Computed values

In4TeSe2S (P3m1)
functional: SevenNet-0+D3(BJ) (machine-learned potential)
E_f: -0.45 eV per atom

Sn3Si2GeO12 (P2), at 5 GPa
functional: DFT (r2SCAN)
theoretical E_gap: 2.77 eV